Simulation summary

1. diamond (C), substitutional Co (Co_C), charge -2, spin 3/2, about Td symmetry, nucleus: C with 4 C at 1.54 Å, 3.56 Å from the atom with the most spin, mean of 6 alike: HSE isotropic ¹³C hyperfine coupling constant -0.35 MHz, dipolar ¹³C hyperfine coupling constant T (A∥ = a_iso + 2T) 0.38 MHz, spin density integrated over the atom's Voronoi cell -0.001 electrons, atomic p spin population ρ_p (PAW sphere) -0.001 electrons
2. 4H-SiC [P6₃mc], S on the C site (S_C), 4H polytype, charge +1, spin 1/2, on the hexagonal site of C, about Cs symmetry, nucleus: C with 4 Si at 1.88 to 1.90 Å, 4.46 Å from the atom with the most spin, mean of 3 alike: DD-PBE0 on HSE06 geometries isotropic ¹³C hyperfine coupling constant 23.5 MHz, dipolar ¹³C hyperfine coupling constant T (A∥ = a_iso + 2T) 0.89 MHz, spin density integrated over the atom's Voronoi cell 0.011 electrons